alpha-quartz SiO2 in P3221, S-Zr pair (S_O–Zr_Si), total magnetic moment 1 μB for q = -1 and 0 μB for q = -2 by r²SCAN (remark: it has rearranged away from the named sites; this method missed its lab check) -> ε(-/2-) − Ev 6.27 eV, Ec − ε(-/2-) 0.33 eV
fcc Ir Σ9 (114)[1-10] symmetrical tilt grain boundary with Mg impurity, 1.25 nm² per solute atom by GGA-PBEsol (remark: the same calculation in r2SCAN missed its lab check) -> min E_seg vs. substitutional solute in bulk Ir (E_seg < 0: segregation favored) -0.79 eV